Crystal	Symmetry	Case	Method	Result	measured
hexagonal close-packed nickel	-	aluminum on a lattice site, 1-in-36 replacement	DFT (r2SCAN)	lattice parameter a 2.450 angstrom; c lattice constant 4.065 angstrom; average of the 12 shortest interatomic distances from the doping site 2.471 angstrom; ΔV_atom/V_atom 0.380 %	-
chalcopyrite CdSnP2	I-42d	Rh substituting for Cd, 1 in 8	DFT (r2SCAN)	lattice parameter a 5.914 angstrom; c lattice constant 11.45 angstrom; average of the 4 shortest interatomic distances from the doping site 2.283 angstrom; ΔV_atom/V_atom -1.911 %	-
Ge5Si3Sn4	Cm	gallium atom occupying a tin lattice site (site 2 of 4), 6.25% Ga doping	DFT (r2SCAN)	lattice parameter a 21.62 angstrom; b 4.134 angstrom; c lattice constant 6.868 angstrom; average of the 4 shortest interatomic distances from the doping site 2.518 angstrom; ΔV_atom/V_atom -1.118 %	-
CaMg2Pd9 intermetallic	P4/mmm	nickel atom occupying a palladium lattice site (site 3 of 4), 1-in-18 replacement	DFT (r2SCAN)	lattice parameter a 4.018 angstrom; c lattice constant 11.68 angstrom; average of the 12 shortest interatomic distances from the doping site 2.730 angstrom; ΔV_atom/V_atom -0.943 %	-
C15 Co2Ti	-	aluminum atom occupying a cobalt lattice site, 1-in-16 replacement	DFT (r2SCAN)	lattice parameter a 6.612 angstrom; average of the 6 shortest interatomic distances from the doping site 2.357 angstrom; ΔV_atom/V_atom 1.527 %	-
TiW3N4 (titanium tungsten nitride)	Imm2	-	DFT (r2SCAN)	lattice parameter a 2.859 angstrom; b 11.29 angstrom; c lattice constant 4.951 angstrom; D_calc 13.62 g/cm³; mean nearest-neighbor separation 2.155 angstrom; minimum atomic pair distance r_min 2.149 angstrom	-
Cu10Sn3 intermetallic	P63/m	germanium atom occupying a tin lattice site, 1-in-6 replacement	DFT (r2SCAN)	lattice parameter a 7.256 angstrom; c lattice constant 7.808 angstrom; average of the 13 shortest interatomic distances from the doping site 2.711 angstrom; ΔV_atom/V_atom -1.528 %	-
GeMg2N4Sn	Pc	copper atom occupying a magnesium lattice site (site 1 of 2), 25% Cu doping	DFT (PBEsol)	lattice parameter a 5.307 angstrom; b 5.659 angstrom; c lattice constant 8.579 angstrom; average of the 4 shortest interatomic distances from the doping site 2.057 angstrom; ΔV_atom/V_atom -1.362 %	-
Sc3Rh2Cu intermetallic	P2/m	-	DFT (r2SCAN)	lattice parameter a 4.591 angstrom; b 3.185 angstrom; c lattice constant 7.260 angstrom; D_calc 6.658 g/cm³; mean nearest-neighbor separation 2.786 angstrom; average distance from Rh to its 8 nearest neighbors 2.791 angstrom	-
Pd2NiAu3Sn6 intermetallic	C2/m	-	DFT (r2SCAN)	lattice parameter a 21.61 angstrom; b 4.144 angstrom; c lattice constant 5.550 angstrom; D_calc 10.52 g/cm³; mean nearest-neighbor separation 2.697 angstrom; conventional-cell β 90.12 °	-
Mg9GaSn2 intermetallic	P4/mmm	-	DFT (r2SCAN)	lattice parameter a 4.407 angstrom; c lattice constant 13.24 angstrom	-
Sc2Pd	Fd-3m	-	DFT (r2SCAN)	lattice parameter a 12.45 angstrom	a = 12.427 Å (Ti2Ni type)
Ag2BeGeS4	I-4	indium atom occupying a germanium lattice site, 1-in-4 replacement	DFT (r2SCAN)	lattice parameter a 5.674 angstrom; c lattice constant 9.982 angstrom; average of the 4 shortest interatomic distances from the doping site 2.450 angstrom; ΔV_atom/V_atom 1.651 %	-
HfMoN2 (hafnium molybdenum nitride)	P312	-	DFT (r2SCAN)	lattice parameter a 5.116 angstrom; c lattice constant 5.775 angstrom	-
YPd6Sb (yttrium palladium antimonide)	P4/mmm	indium atom occupying an antimony lattice site, 1-in-4 replacement	DFT (r2SCAN)	lattice parameter a 5.712 angstrom; c lattice constant 4.090 angstrom; average of the 12 shortest interatomic distances from the doping site 2.862 angstrom; ΔV_atom/V_atom -0.108 %	-
Zr6NO	R-3	As substituting for N, 1 in 4	DFT (r2SCAN)	lattice parameter a 5.695 angstrom; c lattice constant 16.02 angstrom; average of the 6 shortest interatomic distances from the doping site 2.568 angstrom; ΔV_atom/V_atom 3.480 %	-